Computed values

ωB97M-V with measured sublimation enthalpies predicts that the reaction Ru(cod)(CO)3(g) + 10 H2(g) → Ru(s) + 3 CO(g) + 8 CH4(g) (cod: 1,5-cyclooctadiene) (remark: this method missed its lab check) has a heat of reaction at 298 K (ΔH) of -6.57 eV. CCSD(T) with measured sublimation enthalpies predicts that the reaction Mo(PhMe)2(g) + 6 CH3CH2OH(g) → Mo(s) + 6 CH3CHO(g) + 7 C2H4(g) has a heat of reaction at 298 K (ΔH) of 5.56 eV. ωB97M-V with measured sublimation enthalpies gives the reaction RhCp(CO)2(g) + 17/6 H2(g) → Rh(s) + 2/3 CpH(g) + 2 CO(g) + 5/3 CH4(g) (remark: this method missed its lab check) a heat of reaction at 298 K (ΔH) of -1.58 eV. ωB97M(2) with measured sublimation enthalpies gives the reaction Ir(acac)(CO)2(g) + 9/2 CH3OH(g) → Ir(s) + 4 CH3CHO(g) + 7/2 HCHO(g) + H2O(g) (acac: acetylacetonate) (remark: the same calculation in ωB97M-V missed its lab check) a heat of reaction at 298 K (ΔH) of 3.57 eV.